Simulation summary

Compound, Symmetry, Functional, Remark, Volume per atom [Å³ per atom]
intermetallic MgPdGa, "P6̄m2, no. 187", PET-OMat-S (machine-learned potential), -, 17
tantalum vanadium sulfide (TaV₂S₆), "R3̄, no. 148", r²SCAN+rVV10, doubtful, 19
TiRhAl2, P4/mmm, OFR2, -, 15
intermetallic Pd₇Ir, "Fm3̄m, no. 225", DFT (PBEsol), -, 14